DFT results

AuCuHg2Si2 (space group F222) by GGA-PBEsol -> volume 17.6 Å³/atom
La₂LuAlO₆ (space group R-3) by GGA-PBEsol -> volume 12.7 Å³/atom